Q: What does DFT (r2SCAN) give for dissolved Be in TiSi2 (Cmcm) (rich limits set by the pure elements or spontaneous vacancies, ignoring other compounds) (remark: not checked against measurements)?
A: The activation energy for interstitial diffusion at equilibrium under Ti-rich conditions, referenced to the most stable site is 4.87 eV and the activation energy for interstitial diffusion at equilibrium under Si-rich conditions, referenced to the most stable site is 4.16 eV.

Task: estimate the DFT (r2SCAN) result for dissolved Cu in ruthenium monosilicide (#221) (element-rich limits at μi = μi(pure element) or where a vacancy formation energy reaches zero, other compounds neglected) (remark: not checked against measurements).
Answer: activation energy for interstitial diffusion at equilibrium under Ru-rich conditions, referenced to the most stable site 6.59 eV and activation energy for interstitial diffusion at equilibrium under Si-rich conditions, referenced to the most stable site 6.32 eV